1. ZrCl₄ on the clean bixbyite In₂O₃(111) surface, coverage 0.56 per nm², reacted: split into ZrCl3 (on In and O) and Cl (on In), 1 Zr-Cl bond opened: HSE06-D3//r2SCAN+rVV10 (remark: not checked against measurements; other products may be lower) reaction energy for chemisorption from the gas, with reaction at the surface (negative = exothermic) -3.77 eV
2. AlMe3 adsorbed on α-quartz SiO2(0001) with 9.7 F per nm², coverage 0.70 per nm², reacted: split into AlC2H6F (with F from the surface, on F) and CH3 (on Si), 1 Al-C bond opened: ωB97M-V//r2SCAN+rVV10 (remark: not checked against measurements; counts from the monomer, though the vapour can be largely dimers; other products may be lower) reaction energy for chemisorption from the gas, with reaction at the surface (negative = exothermic) -1.38 eV
3. C₂H₂ on mono-Cl-terminated Si(100)-(2×1), both dimer atoms carrying one Cl each, coverage 0.85 per nm², reacted: C2H2Cl (with Cl from the surface, on Si): ωB97M-V//r2SCAN+rVV10 (remark: not checked against measurements; other products may be lower) reaction energy for chemisorption from the gas, with reaction at the surface (negative = exothermic) -0.76 eV
4. AlMe2Cl adsorbed on bare Ge(100), with buckled dimers (p(2×2)), coverage 0.78 per nm², reacted: split into AlCH3Cl (on Ge) and CH3 (on Ge), 1 Al-C bond opened: ωB97M-V//r2SCAN+rVV10 (remark: the same calculation in r2SCAN+rVV10 missed its lab check; counts from the monomer, though the vapour can be largely dimers; other products may be lower) reaction energy for chemisorption from the gas, with reaction at the surface (negative = exothermic) -1.90 eV
5. BCl₃ adsorbed on Mo(110)-(2×1)-O with 0.5 ML O in threefold hollows, coverage 0.89 per nm², reacted: split into BCl2 (on Mo and O) and Cl (on Mo), 1 B-Cl bond opened: rev-vdW-DF2 (remark: not checked against measurements; other products may be lower) reaction energy for chemisorption from the gas, with reaction at the surface (negative = exothermic) -2.02 eV
6. GaMe3 adsorbed on bare amorphous InGaZnO4, coverage 0.86 per nm², reacted: split into GaC2H6 (on O) and CH3 (on Ga), 1 Ga-C bond opened: r2SCAN+rVV10 (remark: not checked against measurements; one small patch, and a learned potential made the glass; other products may be lower) reaction energy for chemisorption from the gas, with reaction at the surface (negative = exothermic) -2.74 eV
7. SF₆ adsorbed on the bare (0001) facet of Ru, coverage 0.99 per nm², reacted: split into SF3 (on Ru) and 3 × F (on Ru), 3 S-F bonds opened: rev-vdW-DF2 (remark: the same calculation in r2SCAN+rVV10 missed its lab check; other products may be lower) reaction energy for chemisorption from the gas, with reaction at the surface (negative = exothermic) -4.01 eV
8. HCl on amorphous Si₃N₄ bearing NH₂ and NH at 4.3 and 4.3 per nm², respectively, coverage 0.86 per nm², reacted: split into Cl (unbound) and H (on N), 1 Cl-H bond opened: HSE06-D3//r2SCAN+rVV10 (remark: not checked against measurements; one small patch, and a learned potential made the glass; the surface is metastable, as it has a lower form; other products may be lower) reaction energy for chemisorption from the gas, with reaction at the surface (negative = exothermic) -1.49 eV
9. NF₃ on hydroxylated m-HfO₂ (1̄11) with 2.3 on-top OH, 2.3 bridging OH and 2.3 co-adsorbed H₂O molecules per nm², coverage 0.76 per nm², reacted: split into NOF (with O from the surface, unbound) and 2 × F (on Hf), 2 F-N bonds opened: rev-vdW-DF2//r2SCAN+rVV10 (remark: not checked against measurements; other products may be lower) reaction energy for chemisorption from the gas, with reaction at the surface (negative = exothermic) -4.70 eV
10. TiCl₄ on fluorinated α-Al₂O₃(11̄02), terminal F density 8.2 nm⁻², bridging F density 8.2 nm⁻², coverage 0.82 per nm², reacted: split into TiCl3 (on F) and Cl (on Al), 1 Ti-Cl bond opened: ωB97M-V//r2SCAN+rVV10 (remark: not checked against measurements; the surface is metastable, as it has a lower form; other products may be lower) reaction energy for chemisorption from the gas, with reaction at the surface (negative = exothermic) -2.46 eV
11. HCl adsorption on AlN(0001) covered by OH on 0.75 and H₂O on 0.25 of the top Al atoms, coverage 1.00 per nm², reacted: split into Cl (unbound) and H (on O), 1 Cl-H bond opened: r2SCAN+rVV10 (remark: not checked against measurements; the slab has an unscreened polarization field; the surface is metastable, as it has a lower form; other products may be lower) reaction energy for chemisorption from the gas, with reaction at the surface (negative = exothermic) -0.96 eV
12. HCOOH adsorbed on hydroxylated hexagonal La2O3(0001), with 10.0 OH per nm², coverage 0.83 per nm², reacted: split into CHO2 (on La) and H (on O), 1 O-H bond opened: rev-vdW-DF2//r2SCAN+rVV10 (remark: not checked against measurements; one of several forms of this termination; the surface is metastable, as it has a lower form; other products may be lower) reaction energy for chemisorption from the gas, with reaction at the surface (negative = exothermic) -1.68 eV
13. SF₄ adsorbed on the bare (111) facet of Ir, coverage 0.98 per nm², reacted: split into SF3 (on Ir) and F (on Ir), 1 S-F bond opened: vdW-DF2 (remark: the same calculation in r2SCAN+rVV10 missed its lab check; other products may be lower) reaction energy for chemisorption from the gas, with reaction at the surface (negative = exothermic) -0.58 eV
14. diethylzinc on clean Pt(111), coverage 0.94 per nm², reacted: split into ZnC2H5 (on Pt) and C2H5 (on Pt), 1 Zn-C bond opened: rev-vdW-DF2 (remark: the same calculation in r2SCAN+rVV10 missed its lab check) reaction energy for chemisorption from the gas, with reaction at the surface (negative = exothermic) -2.87 eV
15. XeF₂ adsorbed on the bare (110) facet of W, coverage 0.88 per nm², reacted: split into Xe (on W) and 2 × F (on W), 2 Xe-F bonds opened: rev-vdW-DF2 (remark: the same calculation in r2SCAN+rVV10 missed its lab check) reaction energy for chemisorption from the gas, with reaction at the surface (negative = exothermic) -6.49 eV
16. MoF₆ + bare rutile TiO₂(110) system, coverage 0.87 per nm², reacted: split into MoOF4 (with O from the surface, on O and Ti) and 2 × F (on Ti), 2 Mo-F bonds opened: rev-vdW-DF2//r2SCAN+rVV10 (remark: not checked against measurements; depends on the slab's thickness; other products may be lower) reaction energy for chemisorption from the gas, with reaction at the surface (negative = exothermic) -1.96 eV
17. hexafluorobutadiene adsorbed on bare TiN(100), coverage 0.86 per nm², reacted: split into C4F5 (on Ti) and F (on Ti), 1 C-F bond opened: rev-vdW-DF2 (remark: the same calculation in r2SCAN+rVV10 missed its lab check; other products may be lower) reaction energy for chemisorption from the gas, with reaction at the surface (negative = exothermic) -3.47 eV
18. SiH₂Cl₂ on hydroxylated wz-ZnO(0001) with 5.6 nm⁻² bridging OH, coverage 0.92 per nm², reacted: split into SiH2Cl (on O) and Cl (on Zn), 1 Si-Cl bond opened: RPBE-D3//r2SCAN+rVV10 (remark: not checked against measurements; the slab has an unscreened polarization field; other products may be lower) reaction energy for chemisorption from the gas, with reaction at the surface (negative = exothermic) -3.05 eV
19. F2 adsorbed on bare cubic TaN(100), distorted, coverage 0.65 per nm², reacted: split into 2 × F (on Ta), 1 F-F bond opened: r2SCAN+rVV10 (remark: this method missed its lab check; the thin slab distorts; the surface is metastable, as it has a lower form) reaction energy for chemisorption from the gas, with reaction at the surface (negative = exothermic) -10.01 eV
20. Si₂H₆ on free-standing monolayer MoS₂ with 1/16 of the top-layer S atoms removed, coverage 0.72 per nm², reacted: split into SiH2 (on Mo) and SiH4 (unbound), 1 Si-H and 1 Si-Si bonds opened and 1 Si-H bond formed: HSE06-D3//r2SCAN+rVV10 (remark: not checked against measurements; other products may be lower) reaction energy for chemisorption from the gas, with reaction at the surface (negative = exothermic) -2.02 eV
21. B₂H₆ on the clean bixbyite Y₂O₃(111) surface, coverage 0.52 per nm², reacted: split into BH4 (on Y) and BH2 (on O), 2 B-H bonds opened: ωB97M-V//r2SCAN+rVV10 (remark: not checked against measurements; other products may be lower) reaction energy for chemisorption from the gas, with reaction at the surface (negative = exothermic) -3.03 eV
22. Ge(OEt)4 adsorbed on bare Cu(111), coverage 0.67 per nm², reacted: split into GeC6H15O3 (on Cu) and C2H5O (on Cu), 1 Ge-O bond opened: r2SCAN+rVV10 (remark: this method missed its lab check; other products may be lower) reaction energy for chemisorption from the gas, with reaction at the surface (negative = exothermic) -2.41 eV
23. NO on clean Si₀.₅Ge₀.₅(100), p(2×2) reconstruction with asymmetric (buckled) dimers, coverage 0.82 per nm², reacted: split into N (on Ge and Si) and O (on Ge and Si), 1 N-O bond opened: r2SCAN+rVV10 (remark: this method missed its lab check; one random arrangement of the alloy; other products may be lower) reaction energy for chemisorption from the gas, with reaction at the surface (negative = exothermic) -4.39 eV
24. InEt3 adsorbed on bare β-Ga2O3(010), coverage 0.73 per nm², reacted: split into InC4H10 (on O) and C2H5 (on Ga), 1 In-C bond opened: r2SCAN+rVV10 (remark: not checked against measurements; the surface is metastable, as it has a lower form; other products may be lower) reaction energy for chemisorption from the gas, with reaction at the surface (negative = exothermic) -4.00 eV